Computed values

We ran HSE on Ga on Hf's site near the interface of amorphous HfO2 on amorphous In3GaZn2O8 (2.0 Å into the amorphous HfO2 from interface 2, at a site bonded to 7 O) (remark: one site in one model; a metastable level; involves a charge at which the stack's own anions bond to each other; this method missed its lab check) and found that its transition level above valence band of amorphous In3GaZn2O8 (+1/0) is 1.86 eV, its transition level below conduction band of amorphous In3GaZn2O8 (+1/0) is 0.40 eV, its transition level above valence band of amorphous HfO2 (+1/0) is 1.80 eV and its transition level below conduction band of amorphous HfO2 (+1/0) is 3.75 eV.